Formula & Symmetry & Functional & Anisotropic Eliashberg Tc [K] \\
\hline
PdAuSb2 & #164 & anisotropic Eliashberg theory in PBEsol & 0.9 \\